DFT results

| crystal | case | method | remark | oxygen–oxygen bond length [Å] | harmonic wavenumber of the highest localised defect vibration (host immobilised) [cm⁻¹] | ⟨q_Bader⟩ of those O atoms [e] |
|---|---|---|---|---|---|---|
| interstitial O in amorphous InGaZnO4 of low density (4.75 g/cm³) | charge 0, as a peroxide ion, with O bonded to Zn at 2.01 Å, In at 2.25 Å, and O bonded to Ga at 1.90 Å, In at 2.27 Å | r²SCAN | a learned potential made the glass | 1.482 | 878 | -0.71 |